Compound & Space group & Case & Functional & Band gap by PBEsol+U+V [eV] \\
\hline
V₂InO₆ & #12 & element: V & PBEsol+U+V (U and V by linear response) & 2.76 \\